Crystal & Space group & System & Functional & Remark & Result \\
\hline
Ga$_4$Zn$_4$Y$_3$ & C2/m & neutral missing Zn atom ($\mathrm{v_{Zn}}$), supercell size: 33 atoms & DFT (r2SCAN) & - & electronic density of states near the Fermi level (within about 0.4 eV) 0.331 states/eV per atom \\
MoV$_2$B$_6$ & P6/mmm & neutral missing Mo atom ($\mathrm{Va_{Mo}}$), supercell size: 54 atoms & r2SCAN+SOC & - & electronic density of states near the Fermi level (within about 0.4 eV) 0.382 states/eV per atom \\
Hf$_2$Se$_3$ & Cc & S substituting for Se ($\mathrm{S_{Se}}$) (site 3 of 6), substitution level 1/24 & optB88-vdW & - & electronic density of states near the Fermi level (within about 0.4 eV) 0.442 states/eV per atom \\
ZnPd$_9$Nb$_2$ & P4/mmm & neutral Zn antisite on the Nb site ($\mathrm{Zn_{Nb}}$), supercell size: 24 atoms & DFT (r2SCAN) & doubtful: the average over energy may be far from the value at the Fermi level itself, and can even change the other way & electronic density of states near the Fermi level (within about 0.4 eV) 0.496 states/eV per atom \\
BiSn$_6$Ni & C2/m & - & DFT (PBEsol) & - & electronic density of states near the Fermi level (within about 0.4 eV) 0.468 states/eV per atom; Hill shear modulus 10.77 GPa; Young's modulus (Voigt–Reuss–Hill average) 30.18 GPa; isotropic Poisson ratio (VRH) 0.401; longitudinal acoustic velocity (polycrystalline average) 3.010 km/s; polycrystalline transverse sound velocity 1.222 km/s \\
InCu$_3$ & P6$_3$/mmc & - & DFT (PBEsol) & - & electronic density of states near the Fermi level (within about 0.4 eV) 0.306 states/eV per atom \\
PbCo$_{26}$ & Fm-3m & - & DFT (r2SCAN) & - & electronic density of states near the Fermi level (within about 0.4 eV) 0.760 states/eV per atom; spin polarisation of the electronic states near the Fermi level -67.77 %; maximum spin magnetic moment on a single atom 1.953 Bohr magnetons \\
Mg2Ga & P-62m & - & r2SCAN-L & - & electronic density of states near the Fermi level (within about 0.4 eV) 0.401 states/eV per atom \\
Zn$_7$CuSr$_2$ & C222 & Ni substituting for Zn ($\mathrm{Ni_{Zn}}$) (site 4 of 5), substitution level 1/21 & r2SCAN+rVV10 & - & electronic density of states near the Fermi level (within about 0.4 eV) 0.489 states/eV per atom \\
Ag$_3$MgCa$_4$ & P4/mmm & neutral Ag antisite on the Mg site ($\mathrm{Ag_{Mg}}$), supercell size: 32 atoms & DFT (LDA) & - & electronic density of states near the Fermi level (within about 0.4 eV) 0.724 states/eV per atom \\
D022 niobium trialuminide & - & Sn substituting for Al ($\mathrm{Sn_{Al}}$) (site 1 of 2), substitution level 1/27 & HISS & - & electronic density of states near the Fermi level (within about 0.4 eV) 0.097 states/eV per atom \\
Ir$_4$Ca$_3$Si$_4$ & I-42m & Cu substituting for Ir ($\mathrm{Cu_{Ir}}$), substitution level 1/12 & hybrid DFT (HSE06) & - & electronic density of states near the Fermi level (within about 0.4 eV) 0.288 states/eV per atom \\
AlAg$_7$ & P4/mmm & Ni substituting for Al ($\mathrm{Ni_{Al}}$), substitution level 1/4 & r2SCAN+rVV10 & - & electronic density of states near the Fermi level (within about 0.4 eV) 0.330 states/eV per atom \\
delta-AuSn & P63/mmc & Y substituting for Sn, 25% Y & DFT (PBEsol) & - & electronic density of states near the Fermi level (within about 0.4 eV) 0.431 states/eV per atom \\
Mo$_3$Ta & P-1 & W substituting for Mo ($\mathrm{W_{Mo}}$) (site 3 of 4), substitution level 1/24 & DFT (PBEsol) & - & electronic density of states near the Fermi level (within about 0.4 eV) 0.491 states/eV per atom \\
BiSnSc$_4$N$_2$ & P-6m2 & - & DFT (PBEsol) & - & electronic density of states near the Fermi level (within about 0.4 eV) 0.427 states/eV per atom \\
Sn$_2$Au$_2$Sb & Cmc2$_1$ & Cd substituting for Sn ($\mathrm{Cd_{Sn}}$) (next to 3 Au and 1 Sb), substitution level 1/12 & DFT (LDA) & - & electronic density of states near the Fermi level (within about 0.4 eV) 0.381 states/eV per atom \\
Zr3Ge & I-4 & - & AM05 & - & electronic density of states near the Fermi level (within about 0.4 eV) 0.995 states/eV per atom \\
PtCo$_4$Mn$_3$ & P-4m2 & Ir substituting for Co ($\mathrm{Ir_{Co}}$) (site 2 of 3), substitution level 1/16 & DFT (r2SCAN) & doubtful: the cells may be in different spin or electronic states, so their differences needn't come from the stated change & electronic density of states near the Fermi level (within about 0.4 eV) 0.628 states/eV per atom; spin polarisation of the electronic states near the Fermi level -39.79 %; cell spin magnetic moment 32.25 Bohr magnetons \\
Al$_8$Ge & I4/mmm & neutral missing Al atom ($\mathrm{v_{Al}}$) (next to 10 Al and 2 Ge), supercell size: 27 atoms & DFT (r2SCAN) & - & electronic density of states near the Fermi level (within about 0.4 eV) 0.394 states/eV per atom \\
V2FeNi3Zn6 & I4mm & - & DFT (r2SCAN) & doubtful & electronic density of states near the Fermi level (within about 0.4 eV) 0.497 states/eV per atom; spin polarisation of the electronic states near the Fermi level -17.29 %; maximum spin magnetic moment on a single atom 2.929 Bohr magnetons; ΔE$_{mix}$ vs. P4/mmm VNi$_2$Zn$_3$ and P4/mmm VFe$_2$Zn$_3$ -6.133 meV atom⁻¹ \\
InMn$_4$Zr & F-43m & Hf substituting for Zr ($\mathrm{Hf_{Zr}}$), substitution level 1/4 & DFT (r2SCAN) & - & electronic density of states near the Fermi level (within about 0.4 eV) 0.580 states/eV per atom; spin polarisation of the electronic states near the Fermi level -2.48 %; cell spin magnetic moment 52.49 Bohr magnetons; maximum spin magnetic moment on a single atom 3.701 Bohr magnetons \\
AlCu$_3$Ti$_4$ & P4mm & Mo substituting for Ti ($\mathrm{Mo_{Ti}}$) (site 2 of 4), substitution level 1/16 & hybrid DFT (HSE06) & - & electronic density of states near the Fermi level (within about 0.4 eV) 0.393 states/eV per atom \\
Sr$_4$SbAs & P4/mmm & Ca substituting for Sr ($\mathrm{Ca_{Sr}}$), substitution level 1/16 & r2SCAN+D3(BJ)+SOC & - & electronic density of states near the Fermi level (within about 0.4 eV) 0.459 states/eV per atom \\